- InP(110) (clean surface), reaction PH2C(CH3)3(g) → PHC(CH3)3* + H* (dissociative adsorption; PHC(CH3)3 goes to the In atom and H to the P atom) at two top atoms that face each other across a trough (bare In and bare P), computational cell spanning 1.47 nm^2: r²SCAN+rVV10 saddle-point distance R(P···In) of the bond formed in the reaction 2.58 Å, saddle-point distance R(H···P) of the bond formed in the reaction 1.58 Å, TS bond length of the scissile P-H bond 1.98 Å, lower bound on the imaginary frequency of the transition state 289 cm⁻¹